A Nb substitutional on Ga in ordered Ga0.875Al0.125As (F-43m) (ordered compound, not a random alloy, Wyckoff site 4a, 4 × As at d_avg = 2.46 Å) was studied in HSE06 hybrid DFT, where its distance from the Nb atom to its nearest neighbour, As (charge +1) equals 2.50 Å, its displacement of the Nb atom from the lattice site (charge +1) equals 0.08 Å, its distance from the Nb atom to its nearest neighbour, As (charge 0) equals 2.52 Å and its displacement of the Nb atom from the lattice site (charge 0) equals 0.04 Å.

Within HSE06 hybrid DFT, a N substitutional on O neighboring a Ge substitutional on Y in cubic Y2O3 (most favourable atomic arrangement for each defect charge) (remark: not checked against measurements) is found to have a transition level above valence band (+1/0) of 2.10 eV, a pressure coefficient of the transition level's height above the valence band (+1/0) of -7 meV/GPa and a pressure coefficient of the transition level's depth below the conduction band (+1/0) of 36 meV/GPa.